Br4CdNa2 [Cmmm], ε_[001] = -0.75%, uniaxial; mTASK; absorption edge at α = 10 μm⁻¹ 5.886 eV; 589 nm reflectivity 5.436 %; n at 589 nm 1.608; extinction coefficient k at 589 nm 0.000; n at 193 nm 2.001; extinction coefficient k at 193 nm 0.317
INiO6Rb [P312], at 1.5 gigapascals; HSE06; absorption edge at α = 10 μm⁻¹ 3.333 eV; 589 nm reflectivity 12.86 %; n at 589 nm 2.118; extinction coefficient k at 589 nm 0.000; n at 193 nm 1.595; extinction coefficient k at 193 nm 1.061
Mg3O8Si2Sn [C2/m]; PBEsol; absorption edge at α = 10 μm⁻¹ 2.645 eV; 589 nm reflectivity 13.17 %; n at 589 nm 2.139; extinction coefficient k at 589 nm 0.000; n at 193 nm 1.968; extinction coefficient k at 193 nm 0.527
CrMg3O6 [R3]; mBJ; absorption edge at α = 10 μm⁻¹ 1.532 eV; 589 nm reflectivity 28.68 %; n at 589 nm 3.100; extinction coefficient k at 589 nm 0.758; n at 193 nm 1.286; extinction coefficient k at 193 nm 1.327
In3AsS3 [Cm]; sX-LDA; absorption edge at α = 10 μm⁻¹ 2.603 eV; 589 nm reflectivity 23.60 %; n at 589 nm 2.863; extinction coefficient k at 589 nm 0.257; n at 193 nm 1.854; extinction coefficient k at 193 nm 1.965
Cu3La3Sb4 [I-43d], (110)-plane biaxial strain: -1.5%; r²SCAN; absorption edge at α = 10 μm⁻¹ 1.276 eV; 589 nm reflectivity 50.14 %; n at 589 nm 4.320; extinction coefficient k at 589 nm 2.521; n at 193 nm 1.211; extinction coefficient k at 193 nm 2.203
orthorhombic perovskite magnesium metagermanate; PBEsol; absorption edge at α = 10 μm⁻¹ 4.077 eV; 589 nm reflectivity 12.37 %; n at 589 nm 2.085; extinction coefficient k at 589 nm 0.000; n at 193 nm 2.118; extinction coefficient k at 193 nm 0.637; vs experiment: MgGeO3 (phase not stated): refractive index = 1.755 (at 589 nm, middle principal value)
Sr2OTe [P4/nmm], at 4 GPa; HSE06; absorption edge at α = 10 μm⁻¹ 3.905 eV; 589 nm reflectivity 15.41 %; n at 589 nm 2.292; extinction coefficient k at 589 nm 0.000; n at 193 nm 2.487; extinction coefficient k at 193 nm 1.310
AlO6ScY2 [R-3]; B1WC; absorption edge at α = 10 μm⁻¹ 6.600 eV; 589 nm reflectivity 11.10 %; n at 589 nm 1.999; extinction coefficient k at 589 nm 0.000; n at 193 nm 2.714; extinction coefficient k at 193 nm 0.060
Sb2O3 [P63mc], at 12 GPa; mBEEF; absorption edge at α = 10 μm⁻¹ 2.460 eV; 589 nm reflectivity 28.65 %; n at 589 nm 3.266; extinction coefficient k at 589 nm 0.334; n at 193 nm 2.335; extinction coefficient k at 193 nm 2.059; vs experiment: Sb2O3 (phase not stated) at ambient pressure: refractive index = 2.087
columbite-type tin dioxide, biaxially strained by -4.5% in the (100) plane, cell otherwise fixed; HSE06; absorption edge at α = 10 μm⁻¹ 5.718 eV; 589 nm reflectivity 9.400 %; n at 589 nm 1.884; extinction coefficient k at 589 nm 0.000; n at 193 nm 2.132; extinction coefficient k at 193 nm 0.250; vs experiment: unstrained SnO2 (rutile, P42/mnm): refractive index = 1.9968 (tetragonal)
ordered Zn0.5Cd0.5GeP1.5As0.5 [P1]; HSE06; absorption edge at α = 10 μm⁻¹ 2.385 eV; 589 nm reflectivity 34.68 %; n at 589 nm 3.856; extinction coefficient k at 589 nm 0.185; n at 193 nm 1.862; extinction coefficient k at 193 nm 2.725
MgPb3S3Se [R3m]; TASK; absorption edge at α = 10 μm⁻¹ 3.062 eV; 589 nm reflectivity 29.06 %; n at 589 nm 3.339; extinction coefficient k at 589 nm 0.029; n at 193 nm 1.196; extinction coefficient k at 193 nm 1.849
Ba3GeS4 [P4/mmm]; B3LYP; absorption edge at α = 10 μm⁻¹ 2.645 eV; 589 nm reflectivity 22.03 %; n at 589 nm 2.769; extinction coefficient k at 589 nm 0.000; n at 193 nm 1.885; extinction coefficient k at 193 nm 0.769
Al2As3In4Sb3 [P-4m2], (001)-plane biaxial strain: +1.2%; r²SCAN; absorption edge at α = 10 μm⁻¹ 1.765 eV; 589 nm reflectivity 37.38 %; n at 589 nm 3.909; n at 193 nm 0.919; extinction coefficient k at 193 nm 2.290
Ba2O8Pb4Ti [I4/mmm]; HSE06; absorption edge at α = 10 μm⁻¹ 2.751 eV; 589 nm reflectivity 22.79 %; n at 589 nm 2.819; extinction coefficient k at 589 nm 0.144; n at 193 nm 1.890; extinction coefficient k at 193 nm 1.350